Calculated properties

KGa(CO3)2 (space group R-3)
functional: DFT-r2SCAN
in-plane electron effective mass m*_ab: 0.79 m₀
electron effective mass along c: 3.1 m₀

C10H7ClN4O7 (space group P-1)
functional: r2SCAN+rVV10
electron effective mass along a: 8.7 m₀